Computed values

Formula  Space group  Case  Method  Lattice constant a [Å]  Lattice constant c [Å]  Density [g/cm³]  Mean distance to the nearest neighbour [Å]  Shortest distance from Zr to its first shell of neighbours [Å]  Longest distance from Zr to its first shell of neighbours [Å]  measured
Zr3GeO8  I-42m  +1.6% biaxial strain in the (001) plane  GGA-PBE  5.122  10.46  5.739  1.974  2.077  2.272  unstrained Zr3GeO8 (I-42m): a = 5.005, c = 10.55 Å (neutron diffraction)